Calculated properties

We ran HSE06 on r2SCAN+rVV10 geometries on wurtzite AlN with B on 2.08% of the cation sites (stress-free, one quasi-random Al47BN48 cell, lowest unconstrained path found for polarization reversal in 48 formula units) (remark: not checked against measurements) and found that its switching barrier is 86.4 meV per formula unit.

We ran LDA on polar orthorhombic (Pca21) HfO2 ((111) film, -1% biaxial strain, lowest-barrier unconstrained switching path found, 32 f.u.) (remark: not checked against measurements) and found that its switching barrier is 41.7 meV per formula unit.

We ran r²SCAN on polar orthorhombic (Pca21) Hf0.25Zr0.75O2 (unstressed, a single quasi-random Zr24Hf8O64 supercell, uniform P reversal in which polar and spacer layers trade places) (remark: not checked against measurements; another path to the same state is lower) and found that its switching barrier is 73.9 meV per formula unit.

When polar orthorhombic (Pca21) Hf0.5Zr0.5O2 with Ca on 3.12% of the cation sites, compensating vacancies on 1.56% of the O sites and uncompensated vacancies on 1.56% of the O sites (stress-free, one quasi-random Zr16Hf15CaO62 cell, uniform polarization reversal with the polar and spacer layers swapping roles) is calculated with r2SCAN+rVV10 (remark: not checked against measurements), the switching barrier is 52.4 meV per formula unit, the energy of the reversed state relative to the start, with the dopants left in place is 22.5 meV per formula unit and the spontaneous polarization (half the charge switched along c) is 48.4 μC/cm².

We ran r²SCAN on wurtzite AlN with La on 16.7% of the cation sites ((0001) film at 0% biaxial strain, one quasi-random Al40La8N48 cell, uniform polarization reversal through the layered hexagonal structure) (remark: not checked against measurements) and found that its switching barrier is 428.6 meV per formula unit, its energy of the reversed state relative to the start, with the dopants left in place is 11.1 meV per formula unit and its spontaneous polarization (half the charge switched along c) is 121.9 μC/cm².

We ran PBEsol on polar orthorhombic ZrO2 (space group 29) with cation-site Y at 6.25% and compensating O vacancies on 1.56% of the O sublattice ((001) film, εxx = εyy = +1%, single SQS cell (Zr30Y2O63), lowest unconstrained switching pathway found, 32 f.u. switched) (remark: not checked against measurements) and found that its switching barrier is 18.3 meV per formula unit.

We ran r2SCAN+rVV10 on wurtzite GaN with Zn on 6.25% of the cation sites and Mo on 2.08% of the cation sites (stress-free, one quasi-random Ga44Zn3MoN48 cell, uniform polarization reversal through the layered hexagonal structure) (remark: not checked against measurements) and found that its switching barrier is 428.7 meV per formula unit, its energy of the reversed state relative to the start, with the dopants left in place is -3.6 meV per formula unit and its spontaneous polarization (half the charge switched along c) is 133.3 μC/cm².

When wurtzite GaN with Zn on 8.33% of the cation sites and O on 8.33% of the anion sites (zero pressure, single Ga44Zn4N44O4 SQS realization, lowest switching path found with all atoms free to move independently, 48 f.u.) is calculated with HSE06 on r2SCAN+rVV10 geometries (remark: not checked against measurements), the switching barrier is 103.0 meV per formula unit.